Calculated properties

* ZrO2:(Y,Cl) in the polar Pca2₁ phase, 3.12% cation-site Y and 1.56% anion-site Cl, fully relaxed at zero stress, one Zr31YO63Cl special quasirandom structure, uniform switching path that exchanges the polar and spacer layers: r²SCAN+rVV10 (remark: not checked against measurements; the band's highest image may be no saddle; another path to the same state is lower) ferroelectric switching barrier 98.4 meV per formula unit
* the reactant complex of the gas-phase abstraction Pt(CH3)2(CO)2 + Cl → Pt(CH2)(CH3)(CO)2 + HCl, doublet: r²SCAN-D4//ωB97X-D3(BJ) (remark: not checked against measurements) relative enthalpy ΔH at 298 K (isolated reactants taken as zero) -113.5 kJ mol⁻¹
* tetragonal SrTiO3 (I4/mcm), Ag substitutional on Ti (AgTi), charge -2, spin 1/2, about Ci symmetry, nucleus: Ti with 6 O at 1.80 to 2.02 Å, 3.89 Å from the atom with the most spin, mean of 2 alike: PBEsol on HSE06 geometries (remark: not checked against measurements; some of the distortion may be the host's own) CQ(⁴⁷Ti) -30.2 MHz
* atomic N on the Si/Ti-terminated C54-TiSi2(131) surface, a < b < c axes, 1.4 N atoms/nm² coverage, lowest-energy site: rev-vdW-DF2 maximum host-atom displacement Δr_max 0.21 Å, elastic energy of the host crystal 0.30 eV